DFT results

1. Ti5Ni11 (space group Amm2, #38): r2SCAN formation energy per atom -0.39 eV/atom
2. Ni4Rh3Pt (space group P-4m2, #115): PBE formation energy per atom 0.00 eV/atom
3. Mn2O3 (space group C2/c): r2SCAN+U formation energy per atom -1.98 eV/atom [experimental value: Mn2O3 (phase not stated): formation enthalpy -971.1 kJ/mol, or -2.013 eV/atom (298 K)]
4. Ba3Au2O6 (space group C2/m): r2SCAN+rVV10 formation energy per atom -1.88 eV/atom
5. Tl2PbMgTe4 (space group I-42m, #121): HSE06 formation energy per atom -0.42 eV/atom
6. LiNbO3-type LiReO3: r2SCAN+rVV10 formation energy per atom -1.90 eV/atom
7. Lu3O4I (space group Cmcm, #63): PBE formation energy per atom -3.04 eV/atom
8. MnRuSb (space group F-43m): r2SCAN formation energy per atom -0.18 eV/atom